At the transition-state theory on rev-vdW-DF2//r²SCAN+rVV10 level, the etch step (*Si)3Si• + NF3(g) → (*Si)3SiF + NF2(g) (the dangling bond taking F from NF3) on H-Si(111) surface with each top Si atom singly terminated (1.15 nm² cell) (remark: r2SCAN+rVV10 missed its lab check on barriers; semilocal DFT tends to lower or remove radicals' barriers) shows a common logarithm of the rate in s⁻¹ per empty site for crossing the barrier from the gas at 1 Torr and 25 °C of 4.2, a common logarithm of the rate in s⁻¹ per empty site for crossing the barrier from the gas at 1 Torr and 250 °C of 3.7 and a common logarithm of the rate in s⁻¹ per empty site for crossing the barrier from the gas at 1 Torr and 600 °C of 3.7.
According to transition-state theory on ωB97M-V//r²SCAN+rVV10 with a CCSD(T) cluster correction, the reaction O-H* + BCl3 → O-BCl2* + HCl (first ligand exchange) on low-cristobalite SiO2(101) with 4.9 single silanol groups per square nanometre (1.63 nm² cell) (remark: r2SCAN+rVV10 missed its lab check on barriers; a lower path may exist; other bonds change too) has a lg(r/s⁻¹) per free surface site, gas → TS, 1 Torr, 100 °C of 3.0, a lg(r/s⁻¹) per free surface site, gas → TS, 1 Torr, 200 °C of 2.4, a lg(r/s⁻¹) per free surface site, gas → TS, 1 Torr, 300 °C of 2.1 and a lg(r/s⁻¹) per free surface site, gas → TS, 1 Torr, 400 °C of 1.8.